Simulation summary

r2SCAN+D3(BJ) predicts that tetragonal Al2 Ge1 Se1 [I-42d, tetragonal] ((001) biaxial strain, ε = -0.8%) has a mean atomic volume of 23.3 Å³/atom.
DFT (r2SCAN) gives trigonal Pb5 Se3 Te3 Zn1 [P3m1, trigonal] a mean atomic volume of 30.9 Å³/atom.